Simulation summary

Task: estimate the rev-vdW-DF2 with spin-orbit coupling result for monolayer WSe2 on a polar monolayer of α-In2Se3-type In2S3 (2×2 on √3×√3 cells, rotated by 30°, the polar layer strained to fit, the polar layer's dipole away from WSe2, which lies on its sixfold side) (remark: not checked against measurements; rough, as the gap is nearly or fully closed).
Answer: WSe2 VBM vs. vacuum below the polar layer -4.186 eV, CB offset of WSe2 measured from the polar layer's CB edge 1.510 eV and lowest conduction-band energy of WSe2 referred to the vacuum on the polar-layer side of the heterostructure -2.857 eV